Simulation summary

| crystal | case | theory | remark | result |
|---|---|---|---|---|
| single Pd-for-W substitution 1.2 Å under the terminating Si plane of tetragonal WSi2(112) | - | rev-vdW-DF2 | - | Pd z-coordinate relative to the top atoms of the clean slab (positive towards vacuum) -1.36 Å; Pd offset from the lattice site 0.16 Å; distance between Pd and the closest Si atom 2.52 Å; Pd Bader charge -0.71 e; max. host atom displacement 0.26 Å |
| Pd substituted for one Ti atom 0.2 Å below the TiN(100) surface | - | rev-vdW-DF2 | - | Pd z-coordinate relative to the top atoms of the clean slab (positive towards vacuum) 0.42 Å; Pd offset from the lattice site 0.59 Å; distance between Pd and the closest N atom 2.24 Å; Pd Bader charge 0.38 e; max. host atom displacement 0.12 Å |
| palladium replacing one titanium atom 0.6 Å below the C54 TiSi2(131) surface terminated by silicon and titanium | axes a < b < c | rev-vdW-DF2 | - | Pd z-coordinate relative to the top atoms of the clean slab (positive towards vacuum) -0.77 Å; Pd offset from the lattice site 0.19 Å; distance between Pd and the closest Si atom 2.51 Å; distance between Pd and the closest Ti atom 3.01 Å; Pd Bader charge -0.69 e; max. host atom displacement 0.14 Å |
| Pd_Ta in ε-TaN(10-11) (N termination, site depth 3.7 Å) | - | rev-vdW-DF2 | metastable, as a structure with a displaced host atom lies over 1 eV lower | Pd z-coordinate relative to the top atoms of the clean slab (positive towards vacuum) -3.85 Å; Pd offset from the lattice site 0.47 Å; distance between Pd and the closest N atom 2.12 Å; distance between Pd and the closest Ta atom 2.71 Å; Pd Bader charge 0.22 e; max. host atom displacement 0.33 Å |
| Pd_Si in NbSi2(10-12) (Si termination, depth 0.4 Å) | - | rev-vdW-DF2 | - | Pd z-coordinate relative to the top atoms of the clean slab (positive towards vacuum) -0.13 Å; Pd offset from the lattice site 0.33 Å; distance between Pd and the closest Si atom 2.60 Å; distance between Pd and the closest Nb atom 2.75 Å; Pd Bader charge -0.57 e; max. host atom displacement 0.47 Å |